Simulation summary

zinc-blende boron monophosphide [F-43m], Ge incorporated on the B sublattice (Ge_{B}), charge +1, no free-carrier scattering, 1e20 defects/cm³ by HSE06 (partly with r2SCAN force constants) + T-matrix and Boltzmann transport (remark: the same calculation in r2SCAN missed its lab check on dopants that give free carriers; from a small supercell, whose images affect the defect strongly) => mean phonon-defect scattering rate from the force-constant change alone (1.5 THz) 0.011 ns⁻¹, mean phonon-defect scattering rate from the force-constant change alone (2 THz) 0.036 ns⁻¹, mean phonon-defect scattering rate from the force-constant change alone (3 THz) 0.20 ns⁻¹, mean phonon-defect scattering rate from the force-constant change alone (4 THz) 0.75 ns⁻¹, mean phonon-defect scattering rate from the force-constant change alone (6 THz) 8.3 ns⁻¹, mean phonon-defect scattering rate from the force-constant change alone (8 THz) 60 ns⁻¹
wurtzite zinc monoxide, N incorporated on the O sublattice (N_{O}), charge -1, no free-carrier scattering, 1e20 defects/cm³ by HSE06 (partly with r2SCAN force constants) + T-matrix and Boltzmann transport (remark: the same calculation in r2SCAN missed its lab check on dopants that give free carriers; the defect's scattering is probably a little low; the longest shear waves are probably too slow) => mean phonon-defect scattering rate from the force-constant change alone (0.5 THz) 0.0035 ns⁻¹, mean phonon-defect scattering rate from the force-constant change alone (1 THz) 0.055 ns⁻¹
c-diindium trioxide, Ta incorporated on the In sublattice (Ta_{In}), C2-symmetric In site, charge +2, no free-carrier scattering, 1e20 defects/cm³ by r2SCAN + T-matrix and Boltzmann transport (remark: this method missed its lab check on dopants that give free carriers; the defect's scattering is probably a little low) => mean phonon-defect scattering rate from the force-constant change alone (0.5 THz) 0.016 ns⁻¹, mean phonon-defect scattering rate from the force-constant change alone (1 THz) 0.26 ns⁻¹, mean phonon-defect scattering rate from the force-constant change alone (1.5 THz) 1.4 ns⁻¹, mean phonon-defect scattering rate from the force-constant change alone (2 THz) 5.2 ns⁻¹, mean phonon-defect scattering rate from the force-constant change alone (3 THz) 38 ns⁻¹, mean phonon-defect scattering rate from the force-constant change alone (4 THz) 48 ns⁻¹
3C-carborundum, Mn incorporated on the Si sublattice (Mn_{Si}), charge +1, 2 unpaired electrons, no free-carrier scattering, 1e20 defects/cm³ by r2SCAN + T-matrix and Boltzmann transport (remark: this method missed its lab check on dopants that give free carriers; the defect's scattering is probably a little low; leaves out scattering by the defect's spin or reorientation) => mean phonon-defect scattering rate from the force-constant change alone (2 THz) 0.064 ns⁻¹, mean phonon-defect scattering rate from the force-constant change alone (3 THz) 0.34 ns⁻¹, mean phonon-defect scattering rate from the force-constant change alone (4 THz) 1.1 ns⁻¹, mean phonon-defect scattering rate from the force-constant change alone (6 THz) 5.8 ns⁻¹, mean phonon-defect scattering rate from the force-constant change alone (8 THz) 34 ns⁻¹, mean phonon-defect scattering rate from the force-constant change alone (12 THz) 42 ns⁻¹
IGZO [R3m], Cr incorporated on the Zn sublattice (Cr_{Zn}), ordered model, charge +2, 2 unpaired electrons, no free-carrier scattering, 1e20 defects/cm³ by PBEsol (partly with r2SCAN force constants) + T-matrix and Boltzmann transport (remark: the same calculation in r2SCAN missed its lab check on dopants that give free carriers; the defect's scattering is probably a little low; leaves out scattering by the defect's spin or reorientation; the real, disordered material conducts heat much less well) => mean phonon-defect scattering rate from the force-constant change alone (0.5 THz) 0.026 ns⁻¹, mean phonon-defect scattering rate from the force-constant change alone (1 THz) 0.43 ns⁻¹, mean phonon-defect scattering rate from the force-constant change alone (1.5 THz) 2.9 ns⁻¹, mean phonon-defect scattering rate from the force-constant change alone (2 THz) 24 ns⁻¹, mean phonon-defect scattering rate from the force-constant change alone (3 THz) 36 ns⁻¹, mean phonon-defect scattering rate from the force-constant change alone (4 THz) 63 ns⁻¹
wurtzite GaN [P63mc], F on N's site, neutral, F relaxed off the site, like an interstitial beside a vacancy, 1e20 defects/cm³ by HSE06 (partly with r2SCAN force constants) + T-matrix and Boltzmann transport (remark: the same calculation in r2SCAN missed its lab check; rough, as an atom is too loosely held to be harmonic) => mean phonon-defect scattering rate from the force-constant change alone (1 THz) 0.61 ns⁻¹, mean phonon-defect scattering rate from the force-constant change alone (1.5 THz) 5.8 ns⁻¹, mean phonon-defect scattering rate from the force-constant change alone (2 THz) 110 ns⁻¹, mean phonon-defect scattering rate from the force-constant change alone (3 THz) 110 ns⁻¹, mean phonon-defect scattering rate from the force-constant change alone (4 THz) 56 ns⁻¹, mean phonon-defect scattering rate from the force-constant change alone (6 THz) 66 ns⁻¹
zinc-blende GaAs [F-43m], Y on Ga's site, neutral, 1e20 defects/cm³ by PBEsol (partly with r2SCAN force constants) + T-matrix and Boltzmann transport (remark: the same calculation in r2SCAN missed its lab check; from a small supercell, whose images affect the defect strongly) => mean phonon-defect scattering rate from the force-constant change alone (0.5 THz) 0.26 ns⁻¹, mean phonon-defect scattering rate from the force-constant change alone (1 THz) 10 ns⁻¹, mean phonon-defect scattering rate from the force-constant change alone (1.5 THz) 140 ns⁻¹, mean phonon-defect scattering rate from the force-constant change alone (2 THz) 88 ns⁻¹, mean phonon-defect scattering rate from the force-constant change alone (3 THz) 46 ns⁻¹, mean phonon-defect scattering rate from the force-constant change alone (4 THz) 4.9 ns⁻¹
MgO [Fm-3m], Ce on Mg's site, charge +2, no free-carrier scattering, 1e20 defects/cm³ by r2SCAN + T-matrix and Boltzmann transport (remark: this method missed its lab check on dopants that give free carriers; the defect's scattering is probably a little low) => mean phonon-defect scattering rate from the force-constant change alone (2 THz) 0.33 ns⁻¹, mean phonon-defect scattering rate from the force-constant change alone (3 THz) 2.1 ns⁻¹, mean phonon-defect scattering rate from the force-constant change alone (4 THz) 7.4 ns⁻¹, mean phonon-defect scattering rate from the force-constant change alone (6 THz) 62 ns⁻¹, mean phonon-defect scattering rate from the force-constant change alone (8 THz) 160 ns⁻¹, mean phonon-defect scattering rate from the force-constant change alone (12 THz) 230 ns⁻¹